First-principles data

With r²SCAN, we obtain for Nb3Pb on amorphous HfSiO4 (remark: a learned potential made the glass; this method failed a lab check: effective work function on HfO₂) an effective metal work function of 4.46 eV.
With r2SCAN+rVV10, we obtain for Cu(001)/YF₃(010) an equilibrium interfacial distance d0 of 2.33 angstrom.
Calculations on Pm-3m BaSnO3(110) on I-42d CdGeAs2(110) with r2SCAN+rVV10 with HSE06 band edges yield a valence band discontinuity ΔEv (positive if higher in BaSnO₃) of -2.91 eV and a conduction band discontinuity ΔEc (positive if higher in BaSnO₃) of -0.777 eV.
With r2SCAN+rVV10, we obtain for CaF₂(110) with a LaZn(110) overlayer, fit 2 a d_min (film–substrate) of 2.52 angstrom and an interface dipole potential step ΔV of 2.41 eV.